DFT results

NaSr3TaO6 (space group R-3c) by r2SCAN+U ΔSCF → ΔE_Stokes(Ce³⁺) 0.35 eV
orthorhombic GdScO3 by PBEsol ΔSCF → ΔE_Stokes(Ce³⁺) 0.58 eV